## Ba2SrV2O8 in R-3m, rhombohedral
PBEsol results
energy of mixing from Ba3V2O8 and Sr3V2O8 in the R-3m structure: 16.01 meV/atom
hole mass (harmonic mean over directions): 2.429 m_e